| crystal | space group | functional | result |
|---|---|---|---|
| InSc₂YAs | #123 | r²SCAN | mass density 4.558 g/cm³; ⟨dNN⟩ 2.750 Å; lattice constant a 5.024 Å; c-axis lattice parameter 5.319 Å; avg. NN distance at the As site (6 neighbors) 2.561 Å |
| Co5Cu2Ag7 | P4/mmm | PBEsol | mass density 10.13 g/cm³; ⟨dNN⟩ 2.670 Å; lattice constant a 2.670 Å; c-axis lattice parameter 27.04 Å; mean first-shell distance ⟨R⟩ for the Ag site 2.747 Å |
| InCuLi₂ | #216 | r²SCAN | mass density 5.166 g/cm³; ⟨dNN⟩ 2.718 Å; lattice constant a 6.276 Å; avg. NN distance at the Cu site (8 neighbors) 2.718 Å |
| RuCo₂TiSi₅ | #156 | r²SCAN | mass density 5.405 g/cm³; ⟨dNN⟩ 2.330 Å; lattice constant a 3.905 Å; c-axis lattice parameter 9.472 Å; avg. NN distance at the Ru site (8 neighbors) 2.449 Å |